Calculations on the GaInSSe (100) surface in Pmn2$_{1}$, No. 31 (film thickness 7.8 Å) with HISS yield an electron affinity of 4.41 eV.
With DFT (LDA), we obtain for the NbRb$_{2}$O$_{3}$F (100) surface in I4mm, No. 107 (film thickness 10.0 Å) an electron affinity of 3.23 eV.